DFT results

N on O's site with added F near the interface of amorphous Al2O3 on amorphous InGaZnO4, 2.5 Å into the amorphous InGaZnO4 from interface 1 by HSE06 (remark: one site in one model; this method missed its lab check) => isotropic N-14 hyperfine coupling constant of the atom with the largest spin density, charge state -1 32.0 MHz
a Ga vacancy near the interface of Al2SiO5 on GaN(0001), 6.1 Å into the GaN from interface 1, the Ga face, (0001), of GaN against Al2SiO5, at a site bonded to 4 N by HSE06 (remark: one site in one model; the defect moves or rebonds away from this site; this method missed its lab check) => isotropic N-14 hyperfine coupling constant of the atom with the largest spin density, charge state +4 62.7 MHz
substitutional nitrogen (N_O) near the interface in an amorphous HfO2-on-InGaZn4O7 stack, both layers amorphous, distance to interface 2 = 0.8 Å, in a-InGaZn4O7, nearest neighbors 1 × Hf, 1 × In, 2 × Zn by HSE06 (remark: one site in one model; this method missed its lab check) => isotropic N-14 hyperfine coupling constant of the atom with the largest spin density, charge state +4 36.5 MHz
Si dangling bond (backed by three N) after O addition, near the interface of Si3N4 on the polar faces of Al0.25Ga0.75N, Si3N4/Al0.25Ga0.75N interface #2 (N-polar, (000-1)), 1.0 Å on the amorphous Si3N4 side by HSE06 (remark: one site in one model; the passivant also bonds to other atoms; this method missed its lab check) => isotropic N-14 hyperfine coupling constant of the atom with the largest spin density, charge state 0 28.1 MHz